Calculated properties

| Formula | Symmetry | Method | Softest optical mode frequency at q = 0 in GGA-PBEsol (negative if unstable) [cm-1] | PBEsol maximum zone-center phonon frequency without the nonanalytic term [cm-1] | Minimum phonon wavenumber over wave vectors that double the unit cell (DFT-PBEsol, negative when imaginary) [cm-1] | Most negative phonon frequency (PBEsol, 0 if no imaginary modes) [cm-1] | ω_max (PBEsol phonons) [cm-1] | Average phonon wavenumber in GGA-PBEsol [cm-1] |
|---|---|---|---|---|---|---|---|---|
| MgAu2Sn3 | Pn-3m | PBEsol, harmonic | 51 | 199 | 34 | 0 | 199 | 112 |